Simulation summary

[PBEsol] WIn3Al3O12 [R3]: ΔEf = -2.3 eV atom⁻¹
[MACE-MPA-0 (machine-learned potential)] YLaO3 [P2_1/m]: ΔEf = -3.6 eV atom⁻¹
[MACE-MPA-0 (machine-learned potential)] Si5GeN8 [Pm]: ΔEf = -1.0 eV atom⁻¹
[PBEsol] MoCo2B4 [Immm] (remark: doubtful: it includes the strain energy of another functional's geometry): ΔEf = -0.5 eV atom⁻¹
[r2SCAN] GaInS2 [Pmn2_1] (remark: doubtful: it relaxed to a cell whose proportions differ from the given one's by over 8%): ΔEf = -0.7 eV atom⁻¹
[SevenNet-0 (machine-learned potential)] Ga3YO6 [R3]: ΔEf = -2.2 eV atom⁻¹
[PBEsol] NiFeMn [P3m1]: ΔEf = 0.0 eV atom⁻¹
[PBEsol] TiHf2CN2 [P3m1] (remark: doubtful: it includes the strain energy of another functional's geometry): ΔEf = -1.6 eV atom⁻¹
[MACE-MPA-0+D3(BJ) (machine-learned potential)] K2ClBr [R-3m]: ΔEf = -2.1 eV atom⁻¹
[PBE+D3] Ga2InN3 [Cmc2_1] (remark: doubtful: it includes the strain energy of another functional's geometry): ΔEf = -0.3 eV atom⁻¹
[LDA] Sn2Ni3Sb2 [C2/m]: ΔEf = -0.1 eV atom⁻¹
[PBE] MoWSe2Te2 [Pmn2_1] (remark: doubtful: it includes the strain energy of another functional's geometry): ΔEf = -0.3 eV atom⁻¹
[PBE] Sn2ZrHfSe8 [C2/m]: ΔEf = -0.8 eV atom⁻¹
[LDA] Al3In2As4Sb [R3m] (remark: doubtful: it includes the strain energy of another functional's geometry): ΔEf = -0.3 eV atom⁻¹
[PET-OMAD-S (machine-learned potential)] NaScSTe [R3m]: ΔEf = -1.5 eV atom⁻¹
[PBEsol] NiMg3K4F12 [Im-3m]: ΔEf = -3.0 eV atom⁻¹